At the BEEF-vdW level, Ni2In-type FeMnGe shows a magnetization M of 1.4 μ_B/atom.